First-principles data

PET-OMat-S (machine-learned potential) run on ordered Cd₀.₂Zn₀.₈Te₀.₅S₀.₁Se₀.₄ (Pm) finished: transverse speed of sound in a polycrystal = 1.953 km/s, elastic Debye temperature = 215.7 K